{"compound": "Dy2O3", "space_group": "Ia-3", "system": "W on Dy's site, on the 8a site with 6 O neighbours at a mean 2.28 Å", "method": "DD-RSH-CAM", "minimum W–O interatomic distance in charge state +3 [Å]": 1.92, "displacement of W from the lattice site in charge state +3 [Å]": 0.00, "minimum W–O interatomic distance in charge state +2 [Å]": 1.98, "displacement of W from the lattice site in charge state +2 [Å]": 0.00, "minimum W–O interatomic distance in charge state +1 [Å]": 2.04, "displacement of W from the lattice site in charge state +1 [Å]": 0.00}
{"compound": "cuprite (Cu2O)", "system": "tungsten dopant on a copper site", "method": "DD-RSH-CAM", "remark": "this charge state isn't settled", "minimum W–O interatomic distance in charge state +3 [Å]": 1.89, "displacement of W from the lattice site in charge state +3 [Å]": 0.11, "minimum W–O interatomic distance in charge state +1 [Å]": 1.72, "displacement of W from the lattice site in charge state +1 [Å]": 0.21, "minimum W–O interatomic distance in charge state -1 [Å]": 1.72, "displacement of W from the lattice site in charge state -1 [Å]": 0.45}
{"compound": "β-Ga2O3", "space_group": "C2/m", "system": "tungsten dopant on a gallium site, 4i site, CN = 6 (O), mean d = 2.00 Å", "method": "HSE06", "minimum W–O interatomic distance in charge state +3 [Å]": 1.84, "displacement of W from the lattice site in charge state +3 [Å]": 0.04, "minimum W–O interatomic distance in charge state +2 [Å]": 1.90, "displacement of W from the lattice site in charge state +2 [Å]": 0.02, "minimum W–O interatomic distance in charge state +1 [Å]": 1.96, "displacement of W from the lattice site in charge state +1 [Å]": 0.04}
{"compound": "cubic SrTiO3", "space_group": "Pm-3m", "system": "W on Sr's site", "method": "r2SCAN", "minimum W–O interatomic distance in charge state +4 [Å]": 1.74, "displacement of W from the lattice site in charge state +4 [Å]": 0.73, "minimum W–O interatomic distance in charge state +3 [Å]": 1.75, "displacement of W from the lattice site in charge state +3 [Å]": 0.67, "minimum W–O interatomic distance in charge state +2 [Å]": 1.99, "displacement of W from the lattice site in charge state +2 [Å]": 0.95}
{"compound": "A-La2O3", "system": "tungsten dopant on a lanthanum site", "method": "DD-RSH-CAM", "minimum W–O interatomic distance in charge state +3 [Å]": 1.92, "displacement of W from the lattice site in charge state +3 [Å]": 0.24, "minimum W–O interatomic distance in charge state +2 [Å]": 1.90, "displacement of W from the lattice site in charge state +2 [Å]": 0.25, "minimum W–O interatomic distance in charge state 0 [Å]": 1.86, "displacement of W from the lattice site in charge state 0 [Å]": 0.95}
{"compound": "ZrSiO4", "space_group": "I4_1/amd", "system": "tungsten at an interstitial site", "method": "r2SCAN", "minimum W–O interatomic distance in charge state +6 [Å]": 1.76, "minimum W–O interatomic distance in charge state +5 [Å]": 1.77, "minimum W–O interatomic distance in charge state +2 [Å]": 2.09, "minimum W–O interatomic distance in charge state +1 [Å]": 2.15, "minimum W–O interatomic distance in charge state 0 [Å]": 2.14, "minimum W–O interatomic distance in charge state -1 [Å]": 2.15}
{"compound": "Pb2ZrTiO6", "space_group": "R3m", "system": "tungsten dopant on a zirconium site", "method": "r2SCAN", "minimum W–O interatomic distance in charge state +2 [Å]": 1.83, "displacement of W from the lattice site in charge state +2 [Å]": 0.06, "minimum W–O interatomic distance in charge state +1 [Å]": 1.80, "displacement of W from the lattice site in charge state +1 [Å]": 0.09}
{"compound": "ferroelectric LiTaO3", "space_group": "R3c", "system": "W on Li's site", "method": "HSE06", "minimum W–O interatomic distance in charge state +5 [Å]": 1.84, "displacement of W from the lattice site in charge state +5 [Å]": 0.16, "minimum W–O interatomic distance in charge state +4 [Å]": 1.84, "displacement of W from the lattice site in charge state +4 [Å]": 0.18, "minimum W–O interatomic distance in charge state +3 [Å]": 1.96, "displacement of W from the lattice site in charge state +3 [Å]": 0.20}
{"compound": "tetragonal SnO", "system": "tungsten dopant on a tin site", "method": "r2SCAN+rVV10", "minimum W–O interatomic distance in charge state +2 [Å]": 1.90, "displacement of W from the lattice site in charge state +2 [Å]": 0.47}
{"compound": "ferroelectric orthorhombic HfO2", "system": "tungsten dopant on a hafnium site", "method": "DD-RSH-CAM", "minimum W–O interatomic distance in charge state +2 [Å]": 1.81, "displacement of W from the lattice site in charge state +2 [Å]": 0.03, "minimum W–O interatomic distance in charge state +1 [Å]": 1.93, "displacement of W from the lattice site in charge state +1 [Å]": 0.03, "minimum W–O interatomic distance in charge state 0 [Å]": 2.03, "displacement of W from the lattice site in charge state 0 [Å]": 0.05}
{"compound": "HfZrO4", "space_group": "Cmmm", "system": "tungsten dopant on a zirconium site", "method": "r2SCAN", "remark": "this charge state isn't settled", "minimum W–O interatomic distance in charge state -2 [Å]": 2.07, "displacement of W from the lattice site in charge state -2 [Å]": 0.18}
{"compound": "cubic Y2O3", "system": "tungsten at an interstitial site", "method": "DD-RSH-CAM", "minimum W–O interatomic distance in charge state +6 [Å]": 1.89, "minimum W–O interatomic distance in charge state +5 [Å]": 1.88, "minimum W–O interatomic distance in charge state +4 [Å]": 2.00, "minimum W–O interatomic distance in charge state +3 [Å]": 2.11, "minimum W–O interatomic distance in charge state +2 [Å]": 2.15, "minimum W–O interatomic distance in charge state +1 [Å]": 2.23}
{"compound": "monoclinic ZrO2", "space_group": "P2_1/c", "system": "tungsten dopant on a zirconium site", "method": "DD-RSH-CAM", "minimum W–O interatomic distance in charge state +2 [Å]": 1.83, "displacement of W from the lattice site in charge state +2 [Å]": 0.04, "minimum W–O interatomic distance in charge state +1 [Å]": 1.90, "displacement of W from the lattice site in charge state +1 [Å]": 0.04, "minimum W–O interatomic distance in charge state 0 [Å]": 2.02, "displacement of W from the lattice site in charge state 0 [Å]": 0.05}
{"compound": "cubic CeO2", "system": "tungsten dopant on a cerium site", "method": "DD-RSH-CAM", "minimum W–O interatomic distance in charge state +2 [Å]": 1.79, "displacement of W from the lattice site in charge state +2 [Å]": 0.03, "minimum W–O interatomic distance in charge state +1 [Å]": 1.79, "displacement of W from the lattice site in charge state +1 [Å]": 0.05}
{"compound": "ZnInGaO4", "space_group": "R3m", "system": "tungsten dopant on a gallium site", "method": "DD-RSH-CAM", "minimum W–O interatomic distance in charge state +3 [Å]": 1.81, "displacement of W from the lattice site in charge state +3 [Å]": 0.00, "minimum W–O interatomic distance in charge state +2 [Å]": 1.81, "displacement of W from the lattice site in charge state +2 [Å]": 0.07, "minimum W–O interatomic distance in charge state +1 [Å]": 1.91, "displacement of W from the lattice site in charge state +1 [Å]": 0.01}
{"compound": "bixbyite In2O3", "system": "tungsten at an interstitial site", "method": "HSE06", "remark": "this charge state isn't settled", "minimum W–O interatomic distance in charge state +6 [Å]": 1.86, "minimum W–O interatomic distance in charge state +5 [Å]": 1.90, "minimum W–O interatomic distance in charge state +4 [Å]": 1.85, "minimum W–O interatomic distance in charge state +3 [Å]": 1.95}